{"formula": "Zr6C2N", "case": "(101) thin film, about 10 Å thick ({301} on the underlying tetragonal axes), with Ge for the outermost C", "xc": "v2-sregTM", "DOS within ~0.2 eV of EF [states/eV per atom]": 0.904}
{"formula": "Ir2ZnGa(110) surface", "sg": "P4/mmm, #123", "case": "6.4 Å film", "xc": "DFT (r2SCAN)", "DOS within ~0.2 eV of EF [states/eV per atom]": 0.561}
{"formula": "TiV2", "case": "(10-10) film, about 13 Å thick, with Nb for the outermost V", "xc": "DFT (PBEsol)", "DOS within ~0.2 eV of EF [states/eV per atom]": 1.649}
{"formula": "HfTi2Se", "sg": "Cmcm, #63", "xc": "rev-vdW-DF2", "DOS within ~0.2 eV of EF [states/eV per atom]": 0.708}
{"formula": "Ti3ZnN(10-10) surface", "sg": "P6_3/mmc, #194", "case": "9.8 Å film", "xc": "DFT (PBEsol)", "DOS within ~0.2 eV of EF [states/eV per atom]": 0.842}
{"formula": "CaPd4In2", "case": "(100) thin film, about 12 Å thick (on the ordered crystal's own axes), with Sr for the outermost Ca", "xc": "hybrid DFT (HSE06)", "DOS within ~0.2 eV of EF [states/eV per atom]": 0.299}
{"formula": "SrAu2Al2(100) surface", "sg": "I4/mmm, #139", "case": "6.5 Å film", "xc": "DFT (r2SCAN)", "DOS within ~0.2 eV of EF [states/eV per atom]": 0.475}
{"formula": "MoRhP(010) surface", "sg": "Pnma, #62", "case": "5.8 Å film", "xc": "DFT (r2SCAN)", "DOS within ~0.2 eV of EF [states/eV per atom]": 0.450}
{"formula": "Ta4WRu", "case": "(110) thin film, about 9 Å thick, with Co for the outermost Ru", "xc": "DFT (r2SCAN)", "remark": "doubtful", "DOS within ~0.2 eV of EF [states/eV per atom]": 0.670}
{"formula": "In2AlAs3", "sg": "P-3m1", "case": "(10-10) surface, 16.9 Å film", "xc": "DFT (PBEsol)", "DOS within ~0.2 eV of EF [states/eV per atom]": 0.405}
{"formula": "FeTaTe3", "sg": "P21/m", "case": "sheet, 2 layers", "xc": "rev-vdW-DF2", "DOS within ~0.2 eV of EF [states/eV per atom]": 0.436, "largest on-site spin moment [μB]": 2.017}
{"formula": "Fe2Ir5Ni2(110) surface", "sg": "C2/m, #12", "case": "10.6 Å film", "xc": "DFT (PBEsol)", "remark": "not the ground state", "DOS within ~0.2 eV of EF [states/eV per atom]": 1.364, "spin polarisation of the electronic states near the Fermi level [%]": 1.86, "largest on-site spin moment [μB]": 2.789}
{"formula": "discandium carbide(11-20) surface", "sg": "P-3m1, #164", "case": "6.6 Å film", "xc": "DFT (r2SCAN)", "DOS within ~0.2 eV of EF [states/eV per atom]": 0.557}
{"formula": "Ag6Al(0001) surface", "sg": "R-3, #148", "case": "11.6 Å film", "xc": "hybrid DFT (HSE06)", "DOS within ~0.2 eV of EF [states/eV per atom]": 0.299}
{"formula": "VRu3", "case": "(111) film, about 9 Å thick", "xc": "MS-B86bl", "DOS within ~0.2 eV of EF [states/eV per atom]": 0.954}
{"formula": "Ta5W3", "sg": "P4/mmm, #123", "xc": "DFT (r2SCAN)", "DOS within ~0.2 eV of EF [states/eV per atom]": 0.867}